DFT results

r²SCAN+rVV10 run on rutile IrO2 (100) on top of rhombohedral RbTbS2 (10-14) finished: closest atomic contact across the interface = 2.16 Å, interface dipole barrier = 2.08 eV
r²SCAN+rVV10 run on hexagonal Re (0001) on top of orthorhombic AlInN2 (010) [wurtzite (10-10)] finished: closest atomic contact across the interface = 1.95 Å, interface dipole barrier = 1.08 eV